When trigonal WMo₃Se₂Te₆ (P3m1, no. 156) is calculated with rVV10, the calculated widest gap near the Fermi level is 0.220 eV and the calculated gap between filled and empty levels is 0.220 eV. When a (101) film of NiFe (about 8 Å thick, with Pt for the outermost Fe) is calculated with DFT-PBE, the calculated band gap is 0.00 eV.